First-principles data

Compound & System & Theory & Remark & Result \\
\hline
interstitial oxygen near the GeO2/Ge(001) heterointerface & 3.8 Å into the Ge from interface 1, bonded to 2 Ge at charge 0 & hybrid DFT (HSE06) & one site in one model; shallow levels aren't counted & q for all E_F within the Ge band gap 0.00 e \\
CoCp2 adsorbed on bare bixbyite Y2O3(111) & adsorbed as the whole molecule, 0.52 per square nanometre & r2SCAN+rVV10 & not checked against measurements; partly dissociated, with a bond stretched by over 18% & E_ad (negative values indicate attraction to the surface) -1.30 eV \\
a-SiO2 (4.1 OH/nm²) & band of the symmetric C-H stretch of CH3 bonded to C (one mode per cell) at the reacting site before the step O-H* + O-Ru(EtCp)* → (O)2Ru* + EtCpH (earlier: Ru(EtCp)(dmpd) binds at O-H and loses dmpd as Hdmpd; dmpd = 2,4-dimethylpentadienyl), 1.5 nm² per periodic cell & r2SCAN+rVV10 & such values missed their lab check in r2SCAN+rVV10; one small patch, and a learned potential made the glass & vibrational frequency in the harmonic approximation 3019 cm^-1; Morse-estimated fundamental ν_01 2892 cm^-1; harmonic frequency with H replaced by D 2169 cm^-1 \\
β-Si3N4(0001) with 6.0 NH2 and 6.0 NH per nm² & band of the Si-N stretch of NH bonded to Ru and Si (one mode per cell) at the reacting site after the step N-H* + Ru(EtCp)(dmpd) → N-Ru(EtCp)* + Hdmpd (dmpd = 2,4-dimethylpentadienyl), 1.5 nm² cell & rev-vdW-DF2 & not checked against measurements; the product may have lower forms & out-of-plane IR intensity per cell 43 km/mol \\
pristine Ni(111) & ordered monolayer of the sulfonic acid C12H26O3S (R-SO3H → RSO3* + ½ H2, R = dodecyl), 3.21 molecules/nm², 1 per cell & rev-vdW-DF2 & this kind of calculation missed its lab check; such changes were mostly too negative & ΔΦ 0.05 eV \\
Si3H8* → SiH3SiH2SiH2* + H* on the Si-terminated NbSi2(10-12) surface with 7.8 CH3/nm² preadsorbed & slab cell with a surface area of 1.53 nm² & harmonic transition-state theory on rev-vdW-DF2 & this method missed its lab check on clean surfaces' barriers; the surface itself rearranges; may include a further rebuilding of the surface; getting through the layer probably has a higher barrier & log10 of the reactive sticking coefficient at 300 °C, neglecting site blocking by the layer -1.8 \\
perovskite SrTiO3:Nd,Al (2 Nd_Sr + 2 Al_Ti per 8 f.u.) & Cm (No. 8), one SQS, σ_ij = 0 & r2SCAN+rVV10 & not checked against measurements & effective coordination number (ECN) of strontium 10.9; maximum displacement of strontium atoms from their ideal sites 0.11 angstrom; mean bond distance around Ti 1.947 angstrom; d_min of Ti bonds 1.916 angstrom; effective coordination number (ECN) of titanium 6; maximum displacement of titanium atoms from their ideal sites 0.03 angstrom \\
amorphous Ga-Zn mixed oxide with a molar Ga-to-Zn ratio of 1:1 & O atom (bonded to 2 Ga and 1 Zn; 3.13 Å from the defect) at interstitial H (charge +1; as a hydroxyl; nearest metals Ga at 2.4 Å, Zn at 2.6 Å, Ga at 2.7 Å, Zn at 2.9 Å and Ga at 3.1 Å) & LAK on r2SCAN geometries & such values missed their lab check; a learned potential made the glass & nuclear quadrupole coupling constant C_Q of ¹⁷O 4.56 MHz \\
bare Ir(111) surface & band of the wag of CH2 bonded to C and Ir (mixed with the rock of CH3 bonded to C; 2 modes per cell) at the reacting site after the step ZnEt* → Zn* + Et* (earlier: ZnEt2 dissociates at its bond to Et), 1.0 nm² per periodic cell & rev-vdW-DF2 & such values missed their lab check in r2SCAN+rVV10; the product may have lower forms & harmonic freq. (intensity-weighted avg.) 1127 cm^-1 \\
Gd-doped, O-deficient tetragonal HfO2 (P42/nmc) with Gd on 12.5% of cation sites and compensating vacancies on 3.12% of O sites & coherent with the (111) plane of the polar phase at +2% biaxial strain, in its own most stable orientation, one SQS supercell (Hf28Gd4O62) & DFT (LDA) & the same calculation in r2SCAN+rVV10 missed its lab check; the tetragonal cell is distorted, and is tetragonal only on average & energy relative to the polar orthorhombic Pca2_1 film -26.3 meV per formula unit \\
amorphous In-Ga-Zn-O (In:Ga:Zn = 3:1:1) & H atom (neighbours In at 1.92 Å (which has 5 O), In at 2.01 Å (5 O); nearest O at 2.64 and 2.66 Å) at an O vacancy holding one H (charge +1; as H on metal; the missing O was bonded to 3 In and 1 Zn; nearest metals In at 2.1 Å, In at 2.2 Å, Zn at 2.6 Å, In at 2.7 Å and Zn at 2.9 Å) & HSE06 on r2SCAN geometries & such values missed their lab check, which had only other elements; a learned potential made the glass; the sign means little, as η is near 1 & ²H quadrupole coupling constant C_Q 0.030 MHz; electric-field-gradient (EFG) asymmetry η 0.90 \\
sphalerite-type AlN with Li and V occupying 8.33% and 8.33% of the cation sublattice, respectively & fully relaxed Al40Li4V4N48 supercell, one special quasi-random structure & HSE06 on r2SCAN+rVV10 geometries & not checked against measurements; an electronic state is unsure & VBM relative to wurtzite, aligned at the anions 0.97 eV; CBM offset from the wurtzite phase with alignment at the anions 1.17 eV \\
ferroelectric Pca2_1 Hf0.5Zr0.5O2(111) film sandwiched between Ru(0001) electrodes under short-circuit conditions & 6 cation planes thick, ordered alloy, hcp Ru strained to fit the film, abrupt single-domain model, polarization counted from cubic fluorite, with Mo in place of all the outermost cations and 1 O added for each outermost cation at its top interface, polarized toward the top interface & PBEsol on r2SCAN+rVV10 geometries & the same calculation in HSE06 missed its lab check; rough, as the potential in the film isn't linear; the film became distorted at an interface & n-type Schottky barrier with polarisation pointing away from the interface 1.72 eV; conduction-band offset from the electrode Fermi level (P toward the interface) 2.00 eV; Schottky barrier for holes Φ_Bp (P away from the contact) 2.39 eV; depth of the valence-band maximum below the electrode Fermi level (P toward the interface) 2.11 eV \\
bare TiC(100) & ordered monolayer of the thiol C6H6S (R-SH → RS* + ½ H2, R = phenyl), 3.06 molecules per nm², 2 per cell & rev-vdW-DF2 & this kind of calculation missed its lab check; such tilts were far too large & average chain tilt angle with respect to the surface normal 52.5 ° \\
Al(Me-amd)Cl2/NiAl(110) (Al/Ni termination) & Me-amd: N,N'-dimethylacetamidinate & r2SCAN+rVV10//rev-vdW-DF2 & the same calculation in rev-vdW-DF2 missed its lab check on binding energies & ΔG of adsorption at 200 °C and a pressure of 10 Pa, harmonic adsorbate model -0.13 eV; ΔG of adsorption at 300 °C and a pressure of 10 Pa, harmonic adsorbate model 0.18 eV \\
reaction of Pt(acac)2 with SiCl4 in the gas phase to give Pt(acac)Cl and SiCl3OC(CH3)(CHC(CH3)(O)) & acac: acetylacetonate & transition-state theory with Eckart tunneling on ωB97M-V//ωB97X-D3(BJ) & not checked against measurements & log10 of the per-collision reaction probability at 100 °C in the high-pressure limit -21.7; log10 of the per-collision reaction probability at 200 °C in the high-pressure limit -18.4; log10 of the per-collision reaction probability at 300 °C in the high-pressure limit -16.2; log10 of the per-collision reaction probability at 400 °C in the high-pressure limit -14.6 \\